Simulation summary

## orthorhombic BiAuNa2 (space group Cmcm)
r2SCAN + spin-orbit coupling results
valence spin splitting: 0.00 meV
valence spin splitting coefficient α: 0.00 eV Å
conduction spin splitting: 0.00 meV
conduction spin splitting coefficient α: 0.00 eV Å

## orthorhombic TaAcSr2N4 (space group Pmn2_1)
r2SCAN + spin-orbit coupling results
valence spin splitting: 21 meV
valence spin splitting coefficient α: 0.31 eV Å
conduction spin splitting: 0.00 meV